Simulation summary

Calculations on a neutral missing Pd atom (V_Pd) in cubic Pd₃LaSe₄ (Pm3̄n) (32-atom simulation cell, with respect to the elemental phases) with PBE yield a formation energy of 0.51 eV.
With LDA, we obtain for a neutral missing Sc atom (V_Sc) in orthorhombic NbScB₂ (Pmc2₁) (32-atom simulation cell, with respect to the elemental phases) (remark: doubtful: it includes the strain energy of another functional's geometry) a formation energy of 5.03 eV.
Calculations on a neutral missing As atom (V_As) in rhombohedral Zn₂Li₂PAs (R3m) (biaxially strained by +1.2% in the (0001) plane ({111} in cubic notation), cell of 24 atoms, elemental reference states) with PBE yield a formation energy of 2.51 eV.
With PBE, we obtain for a neutral O vacancy (site 5 of 8) in Sc3Zn2InO8 (Cm) (28-atom cell, from the pure elements) (remark: doubtful: it includes the strain energy of another functional's geometry) a formation energy of 4.06 eV.
Calculations on a neutral native O interstitial (Oᵢ) in ceria (CeO₂) (Ce-rich case, periodic cell with 24 atoms) with SevenNet-l3i5 (machine-learned potential) yield a formation energy of 7.15 eV.
Calculations on a neutral Sn-on-Si antisite (Sn_Si) (site 2 of 2) in rhombohedral ordered Sn₀.₂₅Si₀.₂₅Ge₀.₅ (R3m) (32-atom simulation cell, with respect to the elemental phases) with LAK (remark: doubtful: it includes the strain energy of another functional's geometry) yield a formation energy of 0.26 eV.
With PBEsol, we obtain for a neutral Al-on-Ga antisite in ScGaAl2O6 (R3) (40-atom cell, from the pure elements) a formation energy of -2.94 eV.
Calculations on a neutral missing Zn atom (V_Zn) (site 1 of 2) in orthorhombic Zn₂MgO₃ (Cmc2₁) (24-atom simulation cell, with respect to the elemental phases) with PBE yield a formation energy of 5.64 eV.
Calculations on a neutral Ge vacancy in In2Ge2O7 (Fd-3m) (44-atom cell, from the pure elements) with r2SCAN yield a formation energy of 12.06 eV.
With PBEsol, we obtain for a neutral missing Lu atom (V_Lu) in fluorite-type LuH₂ (H-rich case, periodic cell with 24 atoms) a formation energy of 1.50 eV.
Calculations on a neutral missing Cd atom (V_Cd) in Ruddlesden-Popper CdRb₂Cl₄ (35-atom simulation cell, with respect to the elemental phases) with PBEsol yield a formation energy of 5.28 eV.
Calculations on a neutral missing W atom (V_W) (next to 1 Ge and 9 Si) in orthorhombic ordered WGe₀.₇₅Si₁.₂₅ (Amm2) (24-atom simulation cell, with respect to the elemental phases) with PBEsol yield a formation energy of 3.30 eV.
With WC, we obtain for a neutral Rh-on-Mo antisite (Rh_Mo) in rhombohedral RhMo (R3̄m) (-1% biaxial strain in the (0001) plane (cubic {111}), 32-atom supercell, Mo-rich conditions) (remark: doubtful: it includes the strain energy of another functional's geometry) a formation energy of -0.47 eV.
With PBE, we obtain for a neutral missing C atom (V_C) (site 2 of 2) in rhombohedral Si₃C₂ (R3̄m) (Si-rich case, periodic cell with 40 atoms) a formation energy of 3.28 eV.
With PBE, we obtain for a neutral C-on-N antisite (site 5 of 5) in Hf3Zr3CN5 (Cm) (36-atom cell, from the pure elements) a formation energy of 1.89 eV.
With vdW-DF-cx, we obtain for a neutral missing W atom (V_W) (site 4 of 4) in monoclinic ordered WSe₁.₇₅Te₀.₂₅ (Cm) (24-atom simulation cell, with respect to the elemental phases) (remark: doubtful: it includes the strain energy of another functional's geometry) a formation energy of 3.49 eV.
With MACE-MPA-0 (machine-learned potential), we obtain for a neutral missing Hf atom (V_Hf) (site 2 of 3) in trigonal Al₂WHf₃C₂ (P3m1) (32-atom simulation cell, with respect to the elemental phases) a formation energy of 4.48 eV.
Calculations on a neutral missing Cd atom (V_Cd) in wurtzite CdTe (Te-rich case, periodic cell with 36 atoms) with PBEsol (remark: doubtful) yield a formation energy of 1.72 eV.
Calculations on a neutral Sn-on-Ge antisite (site 1 of 2) in SnGeSiN4 (Pm) (28-atom cell, from the pure elements) with PBE yield a formation energy of 1.15 eV.
With PET-OMat-S (machine-learned potential), we obtain for a neutral Ge vacancy in zinc-blende SiGe (F-43m) (32-atom cell, Ge-rich) a formation energy of 3.48 eV.
With MACE-MPA-0 (machine-learned potential), we obtain for a neutral missing Si atom (V_Si) in orthorhombic MgSiN₂ (Pna2₁) (32-atom simulation cell, with respect to the elemental phases) a formation energy of 12.00 eV.
Calculations on a neutral missing Fe atom (V_Fe) in L10 FeNi (P4/mmm) (Ni-rich case, periodic cell with 32 atoms) with PBEsol yield a formation energy of 1.95 eV.
Calculations on a neutral Cu interstitial defect (Cuᵢ) in trigonal ZrHf₄Se₉Te (P3m1) (45-atom simulation cell, with respect to the elemental phases) with MACE-MPA-0 (machine-learned potential) (remark: doubtful: it includes the strain energy of another functional's geometry) yield a formation energy of 0.26 eV.
Calculations on a neutral P-on-Sb antisite (P_Sb) in trigonal In₃NPSb (P3m1) (24-atom simulation cell, with respect to the elemental phases) with PET-OMat-S (machine-learned potential) yield a formation energy of -0.52 eV.
Calculations on a neutral W-on-Mo antisite (W_Mo) in trigonal MoWSe₂Te₂ (P3m1) (24-atom simulation cell, with respect to the elemental phases) with r2SCAN+rVV10 (remark: doubtful: it includes the strain energy of another functional's geometry) yield a formation energy of 0.56 eV.
With MS2, we obtain for a neutral missing Ge atom (V_Ge) (site 2 of 2) in monoclinic Sn₃Ge₂SiN₈ (Pm) (28-atom simulation cell, with respect to the elemental phases) (remark: doubtful: it includes the strain energy of another functional's geometry) a formation energy of 7.66 eV.
Calculations on a neutral Sb-on-Ga antisite (Sb_Ga) in orthorhombic Al₃GaSb₃Bi (Pmm2) (32-atom simulation cell, with respect to the elemental phases) with PET-OMat-S+D3(BJ) (machine-learned potential) yield a formation energy of 1.57 eV.
Calculations on a neutral Si-on-Ge antisite (site 3 of 4) in Ge4SnSiN8 (P1) (28-atom cell, from the pure elements) with RPBE (remark: doubtful: it includes the strain energy of another functional's geometry) yield a formation energy of -2.57 eV.
Calculations on a neutral Au-on-Pt antisite (Au_Pt) in hexagonal AuPtBa₂As₂ (P6̄m2) (24-atom simulation cell, with respect to the elemental phases) with PET-OMAD-S (machine-learned potential) yield a formation energy of 0.06 eV.
Calculations on a neutral C interstitial defect (Cᵢ) in hexagonal MoTiLa₂N₄ (P6̄m2) (32-atom simulation cell, with respect to the elemental phases) with SevenNet-0 (machine-learned potential) yield a formation energy of 1.74 eV.
Calculations on a neutral Li interstitial defect (Liᵢ) in trigonal Se ((0001) biaxial strain ε = +3%, 27-atom cell, relative to the pure elements) with r2SCAN+D3(BJ)-ATM (remark: doubtful: it includes the strain energy of another functional's geometry) yield a formation energy of -0.72 eV.
With LDA, we obtain for a neutral missing Ba atom (V_Ba) in trigonal Ba₃N (P3̄1m) (Ba-rich case, periodic cell with 24 atoms) a formation energy of 1.73 eV.